Calculated properties

1. Sr3CoON2 [P4/mmm], at 600 K: r2SCAN 50% thermal conductivity accumulation frequency 72 cm^-1, 90% thermal conductivity accumulation frequency 165 cm^-1
2. Al2Se3 [Cc], at 300 K: r2SCAN 50% thermal conductivity accumulation frequency 37 cm^-1, 90% thermal conductivity accumulation frequency 105 cm^-1
3. Mg2GeS4 [I-42m], at 600 K: r2SCAN 50% thermal conductivity accumulation frequency 52 cm^-1, 90% thermal conductivity accumulation frequency 155 cm^-1
4. Ba2AgF8 [Immm], at 300 K: r2SCAN 50% thermal conductivity accumulation frequency 49 cm^-1, 90% thermal conductivity accumulation frequency 196 cm^-1
5. Mg4ZrN4 [P-1], at 300 K: r2SCAN 50% thermal conductivity accumulation frequency 67 cm^-1, 90% thermal conductivity accumulation frequency 174 cm^-1
6. SbAs2P [Pm], at 300 K: r²SCAN+rVV10 50% thermal conductivity accumulation frequency 61 cm^-1, 90% thermal conductivity accumulation frequency 96 cm^-1
7. ordered Mg0.5Zn0.5V2O5 [Amm2], at 300 K: r²SCAN+U 50% thermal conductivity accumulation frequency 60 cm^-1, 90% thermal conductivity accumulation frequency 480 cm^-1
8. AuOF [R-3], at 300 K: r2SCAN 50% thermal conductivity accumulation frequency 24 cm^-1, 90% thermal conductivity accumulation frequency 62 cm^-1
9. Co5B16 [Pmma], at 300 K: r2SCAN 50% thermal conductivity accumulation frequency 113 cm^-1, 90% thermal conductivity accumulation frequency 260 cm^-1
10. BaSi2-type BaGe2, at 600 K: r2SCAN 50% thermal conductivity accumulation frequency 29 cm^-1, 90% thermal conductivity accumulation frequency 57 cm^-1
11. CuIn2AsTe2 [I-4m2], at 600 K: r²SCAN+rVV10 50% thermal conductivity accumulation frequency 31 cm^-1, 90% thermal conductivity accumulation frequency 74 cm^-1
12. NaFePO4 [Pnma], at 600 K: r²SCAN+U 50% thermal conductivity accumulation frequency 78 cm^-1, 90% thermal conductivity accumulation frequency 254 cm^-1
13. AgMnSnS4 [Imma], at 600 K: r2SCAN 50% thermal conductivity accumulation frequency 35 cm^-1, 90% thermal conductivity accumulation frequency 161 cm^-1
14. goethite (FeO(OH)) [Pnma], at 600 K: r²SCAN+U 50% thermal conductivity accumulation frequency 85 cm^-1, 90% thermal conductivity accumulation frequency 247 cm^-1
15. ScNbCo2Bi2 [Pmn21], at 600 K: r2SCAN 50% thermal conductivity accumulation frequency 61 cm^-1, 90% thermal conductivity accumulation frequency 103 cm^-1
16. CuHg2AlSe4 [I-4], at 300 K: r²SCAN+rVV10 50% thermal conductivity accumulation frequency 18 cm^-1, 90% thermal conductivity accumulation frequency 88 cm^-1
17. L12 Ni3Al, at 300 K: r2SCAN 50% thermal conductivity accumulation frequency 122 cm^-1, 90% thermal conductivity accumulation frequency 221 cm^-1
18. Y3AgO6 [P-1], at 300 K: r2SCAN 50% thermal conductivity accumulation frequency 59 cm^-1, 90% thermal conductivity accumulation frequency 184 cm^-1
19. 51R-SiC, at 600 K: r2SCAN 50% thermal conductivity accumulation frequency 211 cm^-1, 90% thermal conductivity accumulation frequency 381 cm^-1
20. τ-MnAl [P4/mmm], at 600 K: r2SCAN 50% thermal conductivity accumulation frequency 149 cm^-1, 90% thermal conductivity accumulation frequency 268 cm^-1
21. PdTiO4 [Cmmm], at 300 K: r2SCAN 50% thermal conductivity accumulation frequency 119 cm^-1, 90% thermal conductivity accumulation frequency 272 cm^-1
22. LiBaBi [P63/mmc], at 600 K: r²SCAN+rVV10 50% thermal conductivity accumulation frequency 44 cm^-1, 90% thermal conductivity accumulation frequency 68 cm^-1
23. SrCa4Te5 [I4/mmm], at 600 K: r²SCAN+rVV10 50% thermal conductivity accumulation frequency 44 cm^-1, 90% thermal conductivity accumulation frequency 91 cm^-1
24. SmMnSbO [P4/nmm], at 600 K: r2SCAN 50% thermal conductivity accumulation frequency 53 cm^-1, 90% thermal conductivity accumulation frequency 329 cm^-1